Calculated properties

Calculations on the Ga<sub>2</sub>AlSb<sub>3</sub>(1 0 0) surface [No. 44] (8.8 Å film) with PBE yield an E<sub>vac</sub> − E<sub>CBM</sub> of 3.94 eV.